DFT results

* Hf4ZnAlN2 (space group P-6m2), (11-20) surface, 8.0 Å film: HSE calculated band-gap energy 0.0 eV
* Y5PtAu4 (space group P4/mmm), (110) surface, 10.0 Å film: GGA-PBEsol calculated band-gap energy 0.0 eV